Compound  Space group  measured  Theory  Calculated band gap [eV]
ZnBeTe$_{2}$  #31  -  HSE  2.63
CoAuS$_{2}$  #194  -  HSE  1.27
Rb$_{2}$CuFeCl$_{6}$  #225  -  HSE  1.51
Ag$_{3}$ReI$_{2}$Cl$_{6}$  #12  -  HSE  0.00
K3Ni2Cl7  I4/mmm  -  HSE  3.85
Y3BeCrS7  P63  -  HSE  2.12
La4Cu3Ag  Pmm2  -  r²SCAN  0.00
La2HfN2S2  I4/mmm  -  HSE  1.79
LiBaAs  #187  -  HSE  1.22
Cu2(SO4)3  R-3  -  HSE  1.62
Na$_{2}$CdFeCl$_{6}$  #1  -  HSE  3.66
dicalcium stannate (Ca$_{2}$SnO$_{4}$)  #64  Ca2SnO4 (Pbam): band gap 5.05 eV  HSE  4.77
HgRe2O8  P-3  -  HSE  4.40
CsTl$_{2}$SeF  #11  -  HSE  1.47
KSc$_{5}$Se$_{8}$  #12  -  HSE  1.87
Na3Y3TcO8  R-3m  -  HSE  3.49